Calculated properties

GGA-PBEsol gives Li₄NaNBr₂ (space group R3̄m, no. 166) a CBM effective mass of 0.31 m_0.
revTPSS gives Mg₃Ge₂CN₆ (space group C2/m, no. 12) a CBM effective mass of 0.44 m_0.
r2SCAN+D3(BJ) predicts that Ti₂MgSrO₆ (space group Fm3̄m, no. 225) has a CBM effective mass of 0.60 m_0.
MS0 predicts that GeSn2SiO8 (space group Cmm2) has a CBM effective mass of 0.25 m_0.
MS0 predicts that MoWSe6 (space group P4/n) has a CBM effective mass of 0.95 m_0.
r²SCAN predicts that ZnCd₂Mg₂S₅ (space group I4̄m2, no. 119) has a CBM effective mass of 0.23 m_0.
r²SCAN predicts that In₂ScAlN₄ (space group C2/m, no. 12) has a CBM effective mass of 0.21 m_0.
GGA-PBEsol gives LaInSe2 (space group R3m) a CBM effective mass of 1.38 m_0.